DFT results

When the reaction O-H* + MoCl5 → O-MoCl4* + HCl at a full inhibitor layer of bis(dimethylamino)dimethylsilane (bound by SiMe2(NMe2)2 + H* → SiC4H12N* + C2H7N; 1.7 per nm²) on amorphous HfO2 with 6.7 OH per nm² (1.19 nm² cell) is calculated with r²SCAN+rVV10 (remark: not checked against measurements; includes a rearrangement of the surface; one patch of a glass that a learned potential made), the E(separated products) − E(separated reactants) is 0.03 eV.
When one HCl molecule in amorphous silicon oxycarbide with 9% C and no H (modelled as Si42C10O64) (at one cell's lowest site, centred 2.96 Å from the nearest atom of the undisturbed glass, closest contact H to O 1.70 Å, at rest) is calculated with r²SCAN+rVV10 (remark: the glass is a bond-switching model; for the intact gas, which may also react with the glass), the net Bader charge on the molecule is -0.03 e, the intramolecular bond distance is 1.314 angstrom, the maximum displacement d_max of any glass atom is 0.04 angstrom and the host strain energy is 0.04 eV.
We ran r²SCAN+rVV10 on HfO2:Gd,Sc (P21/c monoclinic), Gd on 6.25% and Sc on 6.25% of cation sites, compensating vacancies on 3.12% of O sites (zero pressure, one Hf28Gd2Sc2O62 SQS) and found that its density (ρ) is 9.561 g cm⁻³ and its effective polar phonon wavenumber is 337 cm⁻¹.
We ran r²SCAN on interstitial hydrogen in amorphous indium gallium zinc oxide (In:Ga:Zn = 5:1:3) (realization no. 2 of the 168-atom cell, electron chemical potential at the CBM, atomic reference ½H2) (remark: a learned potential made the glass; not checked against measurements) and found that its formation energy at the most stable site in charge state +1 is -1.86 eV and its formation energy E_f at the most favorable site for charge -1, with the -1 state restricted to the hydride is 0.49 eV.
We ran HSE06//r²SCAN+rVV10 on initially bare AlN(10-10), after replacing 1.1 N per nm² by 3 Cl each (0.93 nm² cell) and found that its vacuum potential energy step change from the unmodified surface, relative to the deep-slab potential is 1.47 eV.
When cyclo-[CH(SiH)CHCHCHCH] on Si-terminated TaSi2(10-12) is calculated with rev-vdW-DF2, the largest C-C bond length inside the adsorbate is 1.56 angstrom.
We ran GGA-PBEsol on the Si adatom on a FeB-type TiSi(100) surface whose outermost layer is silicon (without reconstruction, thermodynamically most stable termination) (remark: the same calculation in r2SCAN missed its lab check on pure metals' adatoms; uses lower magnetic states in which it wasn't relaxed; this ideal face wouldn't be stable in equilibrium) and found that its migration barrier along [010] is 0.55 eV and its migration barrier across [010] is 1.50 eV.
We ran r²SCAN+rVV10 on the reaction H(surface) + 1/2 F2(g) → F(surface) + 1/2 H2(g) on H-passivated Si(111) (one H per top Si atom) in which 2.6 H/nm² have been swapped for F (1.15 nm^2 surface supercell) (remark: this method missed its lab check on metals) and found that its mean ΔE_rxn from zero up to this coverage is -3.83 eV.